Simulation summary

| Compound | System | Functional | Remark | Result |
|---|---|---|---|---|
| a-InGaZnO (In:Ga:Zn = 2:1:2) | O atom (bonded to 2 In and 2 Zn; 2.77 Å from the defect) at interstitial H (charge -1; as H on metal; nearest metals Zn at 1.8 Å, In at 1.9 Å, Zn at 2.4 Å, In at 3.3 Å and Zn at 3.4 Å) | HSE06 on r2SCAN geometries | such values missed their lab check; a learned potential made the glass; usually not the lowest form at this charge | quadrupole coupling C_Q of ¹⁷O -2.18 MHz |
| amorphous In-Ga-Zn oxide (In:Ga:Zn = 3:1:2) | O atom (bonded to 2 In and 1 Ga; 2.86 Å from the defect) at an O vacancy holding one H (charge +1; as H on metal; the missing O was bonded to 3 In and 1 Zn; nearest metals Zn at 2.0 Å, In at 2.2 Å, In at 2.5 Å, In at 2.5 Å and In at 3.6 Å) | LAK on r2SCAN geometries | such values missed their lab check; a learned potential made the glass | quadrupole coupling C_Q of ¹⁷O 5.06 MHz |
| amorphous In-Ga-Zn oxide (In:Ga:Zn = 1:1:2) | O atom (bonded to 2 Ga and 1 Zn; 3.70 Å from the defect) at an O vacancy holding one H (charge -1; as H on metal; the missing O was bonded to 1 In, 1 Ga and 2 Zn; nearest metals In at 1.7 Å, In at 2.1 Å, Zn at 2.2 Å, Ga at 2.7 Å and Zn at 3.2 Å) | LAK on r2SCAN geometries | such values missed their lab check; a learned potential made the glass; metals trap two of the electrons, and in HSE06 such forms are almost never as stable as charge +1; includes a lasting rearrangement of the glass | quadrupole coupling C_Q of ¹⁷O 3.87 MHz |
| a-InGaZnO (In:Ga:Zn = 5:1:3) | O atom (of a hydroxyl; neighbours Ga at 1.84 Å (which has 4 O), Zn at 2.14 Å (5 O), In at 2.28 Å (4 O); H at 1.026 Å; 1.03 Å from the defect) at interstitial H (charge -1; as a hydroxyl; nearest metals Ga at 2.4 Å, Ga at 2.6 Å, Zn at 2.6 Å, In at 2.7 Å and In at 2.8 Å) | LAK on r2SCAN geometries | such values missed their lab check; a learned potential made the glass; it may ionize in a larger cell; metals trap two of the electrons, and in HSE06 such forms are almost never as stable as charge +1; includes a lasting rearrangement of the glass | quadrupole coupling C_Q of ¹⁷O -4.60 MHz; field-gradient asymmetry η 0.40 |